Simulation summary

When hexagonal Ir3Mn (P6_3/mmc) is calculated with DFT (r2SCAN), the magnetic moment is 0.00 μB/atom.